First-principles data

Ti₆VMoC₆N₂ in Pm; DFT (r2SCAN); Mo–neighbour distance averaged over the 6 closest atoms: 2.152 angstrom; V–neighbour distance averaged over the 6 closest atoms: 2.116 angstrom